DFT results

[transition-state theory on rev-vdW-DF2//r2SCAN+rVV10 (no better than guessing on published processes)] bare Cu(111) versus amorphous SiO2 with 4.1 OH per nm², initial uptake of HfCl4 after the inhibitor tris(dimethylamino)(methyl)silane (100 Pa; a layer with a one-molecule gap in each cell wherever it stays), precursor at 10 Pa (remark: this method missed its lab check on sticking probabilities; first steps on ideal surfaces, not a film's selectivity; one patch of a glass that a learned potential made; the limits are for a further step that takes 1 s or no time; the slab has a lower form; this approach missed its lab check on selectivity; uptake on SiO2 may be too high): minimum log10 ratio of the uptake rate on Cu(111) to that on SiO2 at 150 °C = -8.8, minimum log10 ratio of the uptake rate on Cu(111) to that on SiO2 at 250 °C = -10.1, minimum log10 ratio of the uptake rate on Cu(111) to that on SiO2 at 350 °C = -10.8, upper bound on log10 of the uptake-rate ratio, Cu(111) to SiO2, at 150 °C = 0.0, upper bound on log10 of the uptake-rate ratio, Cu(111) to SiO2, at 250 °C = 0.0, upper bound on log10 of the uptake-rate ratio, Cu(111) to SiO2, at 350 °C = 0.2